crystal & system & functional & remark & shortest Al–Ru bond length between adsorbate and surface [Å] & shortest bond between an Al atom of the adsorbate and an Al atom of the surface [Å] & shortest C–Ru bond length between adsorbate and surface [Å] & shortest N–Al bond length between adsorbate and surface [Å] & shortest N–Ru bond length between adsorbate and surface [Å] & longest aluminum-carbon bond length in the adsorbate [Å] \\
\hline
Al(Me-amd)(CH3)2 adsorbed on Al/Ru-terminated RuAl(110) & Me-amd: N,N'-dimethylacetamidinate & rev-vdW-DF2 & some starts fell apart, so it may be short-lived & 2.51 & 2.68 & 2.38 & 2.01 & 2.28 & 2.12 \\